DFT results

InGaZnO4 (amorphous, quench rate = 3 K/ps), In atom (bonded to 5 O; 3.94 Å from the defect) at an O vacancy holding one H (charge -1; as H on metal; the missing O was bonded to 2 In, 1 Ga and 1 Zn; nearest metals In at 1.3 Å, In at 2.1 Å, Ga at 2.3 Å, Zn at 2.7 Å and Ga at 3.4 Å)
functional: HSE06 on r²SCAN geometries
remark: such values missed their lab check, which had only other elements; a learned potential made the glass; metals trap two of the electrons, and in HSE06 such forms are almost never as stable as charge +1
quadrupole coupling C_Q of ¹¹⁵In: 176 MHz